Simulation summary

* Ag1−xAlx (x = 0.746) [Fm-3m, cubic], random alloy: r2SCAN meta-GGA mean separation between nearest-neighbor silver atoms 2.92 Å, average Ag–Al nearest-neighbor distance 2.84 Å, mean separation between nearest-neighbor aluminum atoms 2.85 Å
* Cu2MgSiSe3S [Pmn21, orthorhombic], random alloy: r2SCAN meta-GGA average Cu–Se nearest-neighbor distance 2.42 Å, average Cu–S nearest-neighbor distance 2.29 Å, average Mg–Se nearest-neighbor distance 2.58 Å, average Mg–S nearest-neighbor distance 2.49 Å, average Si–Se nearest-neighbor distance 2.29 Å, average Si–S nearest-neighbor distance 2.16 Å